When ScSbNi2O6 (R3, No. 146) is calculated with HSE (remark: not the ground state), the formation energy per atom is -2.1 eV atom⁻¹.
We ran HSE on Ta3V2W (Cmmm) and found that its computed band gap is 0.0 eV.